{"compound": "a-InGaZnO4 obtained at a quenching rate of 3 K ps⁻¹", "system": "In atom (bonded to 6 O at 2.09 to 2.22 Å), defect-free, melt-quenched sample 8", "method": "r2SCAN with semicore states", "remark": "such values missed their lab check, which had only other elements; a learned potential made the glass", "nuclear quadrupole interaction constant C_Q(¹¹⁵In) [MHz]": -167}
{"compound": "amorphous In-Ga-Zn-O (In:Ga:Zn = 2:1:1)", "system": "In atom (bonded to 5 O at 2.07 to 2.48 Å), defect-free, melt-quenched sample 6", "method": "r2SCAN meta-GGA", "remark": "such values missed their lab check, which had only other elements; a learned potential made the glass; the sign means little, as η is near 1", "nuclear quadrupole interaction constant C_Q(¹¹⁵In) [MHz]": 227, "electric field gradient asymmetry parameter": 0.97}
{"compound": "amorphous In-Zn-O with In:Zn = 5:1", "system": "In atom (bonded to 5 O; 3.78 Å from the defect) at an O vacancy holding one H (charge +1; as H on metal; the missing O was bonded to 4 In and 1 Zn; nearest metals Zn at 1.9 Å, In at 2.4 Å, In at 2.6 Å, In at 2.8 Å and In at 2.8 Å)", "method": "HSE06 on r2SCAN geometries", "remark": "such values missed their lab check, which had only other elements; a learned potential made the glass; the sign means little, as η is near 1", "nuclear quadrupole interaction constant C_Q(¹¹⁵In) [MHz]": -314}